With r²SCAN, we obtain for a Zn atom (bonded to 4 O; 2.28 Å from the defect) at interstitial H (charge +1; as a hydroxyl; nearest metals Zn at 2.2 Å, Zn at 2.3 Å, Zn at 2.4 Å, Zn at 2.5 Å and Zn at 2.6 Å) in amorphous In-Zn oxide (In:Zn = 1:5) (remark: such values missed their lab check; a learned potential made the glass) a quadrupole coupling C_Q of ⁶⁷Zn of -15.8 MHz and a field-gradient asymmetry η of 0.78.
Calculations on a Zn atom (bonded to 3 O; to 4 O without the defect; 1.88 Å from the defect) at an O vacancy (charge 0; the missing O was bonded to 4 Zn; nearest metals Zn at 1.6 Å, Zn at 1.8 Å, Zn at 1.9 Å, Zn at 2.6 Å and Ga at 3.5 Å) in non-crystalline In–Ga–Zn oxide with [In]:[Ga]:[Zn] = 1:3:6 with r²SCAN (remark: such values missed their lab check; a learned potential made the glass) yield a quadrupole coupling C_Q of ⁶⁷Zn of -13.1 MHz and a field-gradient asymmetry η of 0.74.